| Crystal | System | Functional | Remark | Potential energy gained by the system at time 1.3 fs [eV] | Potential energy gained by the system at time 16.5 fs [eV] | Potential energy gained by the system at time 30.6 fs [eV] | Potential energy gained by the system at time 44.8 fs [eV] | Potential energy gained by the system at time 59 fs [eV] | Potential energy gained by the system at time 73.8 fs [eV] |
|---|---|---|---|---|---|---|---|---|---|
| pristine Pt(111) | one impact of a neutral 14.3 eV Xe atom, incident at 45° from the normal, on a line that passes 1.84 Å from Pt at the top and 1.91 Å from Pt at the top, slab at 0 K, depths below the host's highest atom, negative above it | r2SCAN molecular dynamics | one trajectory, not a mean | -0.06 | -0.10 | -0.11 | 0.01 | 0.50 | 2.30 |